According to r2SCAN meta-GGA, the (101) surface of Fr2PoCl4Br2 [I4/mmm] (12.4 Å film) has a surface energy of 0.07 J/m².
According to HSE06 hybrid DFT, MnBaP (100) [P4/nmm] (5.7 Å film) (remark: doubtful: it includes the strain energy of another functional's geometry) has a surface energy of 0.72 J/m².
According to DFT (PBEsol), the (10-10) surface of LaRuZn [P-62m] (6.0 Å film) has a surface energy of 1.25 J/m².
According to DFT (PBEsol), the (11-20) surface of Pb2CdSnSe4 [R3m] (8.4 Å film) has a surface energy of 0.31 J/m².
According to HISS, pyrite PdN2 (001) (12.1 Å film) (remark: doubtful: it includes the strain energy of another functional's geometry) has a surface energy of -3.52 J/m².
According to HSE06 hybrid DFT, the (100) surface of Cd5SSe4 [I-4m2] (4.3 Å film) has a surface energy of 0.26 J/m².
According to PET-OMAD-S (machine-learned potential), SnAlO3 (10-10) [P-31m] (8.6 Å film) has a surface energy of 1.17 J/m².
According to r2SCAN meta-GGA, MoSc6As2 (10-10) [P-62m] (12.6 Å film) has a surface energy of 1.04 J/m².